Computed values

1. tetragonal Co2AgAl2 [#139]: PBE formation energy from the elements -0.20 eV atom⁻¹
2. monoclinic Cu2ZnV3O8 [#12]: PBE+U formation energy from the elements -1.92 eV atom⁻¹
3. rhombohedral Cu2Pt [#155]: vdW-DF formation energy from the elements -0.12 eV atom⁻¹
4. rhombohedral ordered YSc0.5Ga0.5N2 [#166]: PET-OMat-S (machine-learned potential) formation energy from the elements -1.33 eV atom⁻¹
5. cubic KNaGeF6 [#216]: SCAN formation energy from the elements -2.95 eV atom⁻¹
6. orthorhombic MgMnSeTe [#25]: PBEsol formation energy from the elements -0.56 eV atom⁻¹
7. trigonal SnReS2Se2 [#156]: r2SCAN+rVV10 (remark: doubtful: it includes the strain energy of another functional's geometry) formation energy from the elements -0.18 eV atom⁻¹
8. orthorhombic ordered TlGaSe0.5Te1.5 [#63]: revPBE (remark: doubtful: it includes the strain energy of another functional's geometry) formation energy from the elements -0.42 eV atom⁻¹
9. MnNbSe4 [P-6m2]: rev-vdW-DF2 formation energy from the elements -0.61 eV atom⁻¹
10. orthorhombic GeSb2SeTe3 [#44]: AM05 (remark: doubtful: it includes the strain energy of another functional's geometry) formation energy from the elements -0.03 eV atom⁻¹
11. cubic Li2LaIn [#225]: r2SCAN formation energy from the elements -0.41 eV atom⁻¹
12. monoclinic ordered W0.5Mo0.5STe [#6]: PET-MAD-S 1.6 (machine-learned potential) (remark: doubtful: it includes the strain energy of another functional's geometry) formation energy from the elements -0.53 eV atom⁻¹
13. TaVN2 [P4/mmm]: PBE (remark: not the ground state; doubtful: it includes the strain energy of another functional's geometry) formation energy from the elements -0.93 eV atom⁻¹
14. hexagonal BaTiS3 [P63/mmc]: PBE formation energy from the elements -1.69 eV atom⁻¹
15. orthorhombic Co2NiSi6 [#71]: LDA formation energy from the elements -0.59 eV atom⁻¹
16. rhombohedral ordered In0.5Al0.5P0.5As0.5 [#160]: AM05 (remark: doubtful: it includes the strain energy of another functional's geometry) formation energy from the elements -0.31 eV atom⁻¹